Simulation summary

Compound	Space group	Case	Theory	Electronic DOS in a window of about ±0.4 eV centered on the Fermi energy [states/eV per atom]
InGa2P2Bi	P3m1	neutral Bi-on-Ga antisite (next to 3 Bi and 1 P), 24-atom cell	PBEsol	0.149